Calculated properties

gas-phase dissociative electron attachment e⁻ + SiH3CH2SiH2Me → SiH3CHSiH2CH3 + H⁻, parent molecule: 1,3-disilabutane by ωB97M-V//ωB97X-D3(BJ) (remark: not checked against measurements) → 0 K thermochemical threshold energy 3.44 eV
gas-phase dipolar dissociation e⁻ + Mo(CO)₅(PH₃) → Mo(CO)₅⁻ + PH₃⁺ + e⁻ by r2SCAN-D4//ωB97X-D3(BJ) (remark: not checked against measurements) → 0 K thermochemical threshold energy 8.92 eV